AM05 run on B2 NiMn finished: magnetic moment = 2.14 μB/atom
DSH run on Cs2MoF5 in P4/mmm (remark: not the ground state) finished: magnetic moment = 0.38 μB/atom
LDA run on TiMnRhGe in F-43m, cell parameters taken from TiMnRhSn finished: magnetic moment = 0.00 μB/atom
HSE06 run on Mg2CoO3 in P-3m1 finished: magnetic moment = 0.50 μB/atom
r2SCAN+SOC run on VRhSb in F-43m, 2.5 GPa finished: magnetic moment = 0.33 μB/atom
HSE12s run on Ni2GeO4 in Fd-3m, at 12 GPa finished: magnetic moment = 0.57 μB/atom
LDA run on MgCrBr6 in R-3 finished: magnetic moment = 0.25 μB/atom
PBEsol+SOC run on Fe4PdPt3 in I4/mmm finished: magnetic moment = 1.64 μB/atom